Task: estimate the r2SCAN+rVV10 result for tetragonal NpOCl4 in I4/m.
Answer: electron band mass 3.70 m_0

Task: estimate the r²SCAN result for orthorhombic VMoB2 in Amm2.
Answer: second-order elastic constant C44 229 GPa, second-order elastic constant C55 215 GPa and second-order elastic constant C66 268 GPa

Task: estimate the r2SCAN+U result for rhombohedral Cd2MnPuO6 in R-3.
Answer: cadmium electric field gradient (Vzz) 16.6 ×10²¹ V/m², electric field gradient asymmetry η at the cadmium nucleus 0.00, manganese electric field gradient (Vzz) -0.30 ×10²¹ V/m², electric field gradient asymmetry η at the manganese nucleus 0.00, magnitude of e²qQ/h at the Mn site 2.38 MHz and maximum manganese nuclear quadrupole resonance (NQR) frequency 0.714 MHz

Q: What does r2SCAN+U shifted to the HSE06 gap give for monoclinic Rb3CeAc2O6 in C2/m?
A: The calculated E_onset − Eg is 0.97 eV, the absorption threshold for vertical transitions at α = 10 μm⁻¹ is 5.67 eV, the direct contribution to the absorption coefficient at 589 nm is 0.00 per μm and the maximum theoretical PV efficiency for a 0.5-micrometer-thick absorber (direct absorption only) is 5.8 %.

Task: estimate the r²SCAN result for monoclinic K2LiBS3 in C2.
Answer: cell volume per atom 24 Å^3/atom

Task: estimate the r²SCAN result for TiOF2 in C2221.
Answer: titanium electric field gradient (Vzz) -3.83 ×10²¹ V/m², electric field gradient asymmetry η at the titanium nucleus 0.47, magnitude of e²qQ/h at the Ti site 22.9 MHz and maximum titanium nuclear quadrupole resonance (NQR) frequency 4.79 MHz

Q: What does r2SCAN+rVV10 give for K3Pr3US8 in R-3m?
A: The dNN(U–S) is 2.73 angstrom, the dNN(Pr–S) is 2.87 angstrom and the dNN(K–S) is 3.20 angstrom.

Q: What does r²SCAN give for Sr2Ni4GeP3 in P4mm?
A: The interband part of Im ε(ω) at a photon energy of 0.5 eV is 56, the interband part of Im ε(ω) at a photon energy of 0.75 eV is 32, the interband part of Im ε(ω) at a photon energy of 1 eV is 20, the interband part of Im ε(ω) at a photon energy of 1.25 eV is 14, the interband part of Im ε(ω) at a photon energy of 1.5 eV is 15 and the interband part of Im ε(ω) at a photon energy of 2 eV is 7.7.

Q: What does HSE06 give for trigonal NaSrNpBr6 in P-31c?
A: The calculated min. direct gap is 3.79 eV.

Task: estimate the r²SCAN result for tetragonal La2CuN2 in I4/mmm.
Answer: second-order elastic constant C11 185 GPa, second-order elastic constant C12 79.6 GPa, second-order elastic constant C13 58.0 GPa, second-order elastic constant C33 239 GPa, second-order elastic constant C44 48.4 GPa and second-order elastic constant C66 75.0 GPa

Q: What does r²SCAN give for tetragonal Sr2CoScAsO3 in P4/nmm?
A: The net magnetization is 0.1 Bohr magnetons per atom.

Q: What does r²SCAN give for orthorhombic YMg6Ag6 in Immm?
A: The mean net atomic charge of Y from Bader analysis is 1.51 e, the mean net atomic charge of Mg from Bader analysis is 1.29 e and the mean net atomic charge of Ag from Bader analysis is -1.54 e.

Task: estimate the r2SCAN+rVV10 result for monoclinic Tl2CeSmS4 in P2/m.
Answer: dNN(Sm–S) 2.81 angstrom, dNN(Ce–S) 2.85 angstrom and dNN(Tl–S) 3.22 angstrom

Task: estimate the r²SCAN result for orthorhombic LaNpN2Te in Cmcm.
Answer: net magnetization 0.4 Bohr magnetons per atom

Q: What does r2SCAN+rVV10 give for monoclinic C13H10BF2N3 in Cc?
A: The dNN(H–N) is 1.01 angstrom, the dNN(C–H) is 1.08 angstrom, the dNN(C–N) is 1.34 angstrom, the distance between nearest carbon atoms is 1.39 angstrom and the dNN(B–F) is 1.40 angstrom.

Q: What does r2SCAN+rVV10 give for AuSbSe in Pmn21?
A: The interband part of Im ε(ω) at a photon energy of 3 eV is 12 and the interband part of Im ε(ω) at a photon energy of 5 eV is 7.6.

Task: estimate the r²SCAN result for Rh2ZnGa2 in P4/mbm.
Answer: 400–700 nm absorption cross section per volume of a sphere in water in the small-particle limit 18 μm²/μm³ and 700–1350 nm absorption cross section per volume of a sphere in water in the small-particle limit 7.7 μm²/μm³

Q: What does r2SCAN+rVV10 give for rhombohedral Hf3TiTe8 in R-3m?
A: The cell volume per atom is 31 Å^3/atom.

Task: estimate the r2SCAN+rVV10 result for monoclinic Sr3RhBi in C2/m.
Answer: electronic DOS at the Fermi energy 0.26 per eV per atom

Q: What does r2SCAN+rVV10 give for hexagonal YHBrCl in P-6m2?
A: The E above hull is 3 meV per atom, the E_coh per atom is 4.30 eV per atom and the crystal density is 4.10 g/cm³.

Q: What does r²SCAN give for tetragonal CsAgF3 in I4/mcm?
A: The K/μ is 2.18, the longitudinal sound velocity is 3.61 km s⁻¹, the transverse elastic wave velocity vt is 1.92 km s⁻¹, the average speed of sound is 2.15 km s⁻¹, the TD is 245 K and the minimum lattice thermal conductivity is 0.61 W m⁻¹ K⁻¹.

Q: What does r²SCAN give for monoclinic Sr2BiPoO6 in P21/c?
A: The real part of the relative permittivity at 633 nm is 3.7 and the ε2 at 633 nm is 0.22.

Q: What does r²SCAN give for orthorhombic Sr2ReO3N in Cmcm?
A: The magnetization is 0.054 T and the spin polarisation P(EF) is -84 %.

Task: estimate the r²SCAN result for orthorhombic BaCaRh2In4 in Amm2.
Answer: unscreened plasma energy of the conduction electrons 3.95 eV, smallest eigenvalue of the unscreened plasma frequency tensor 2.90 eV, lowest bulk plasmon energy 11.20 eV, plasmonic quality factor −ε1/ε2 at 633 nm 0.11, solar absorptance at zero transmittance 42 % and VLT (10 nm film) 32 %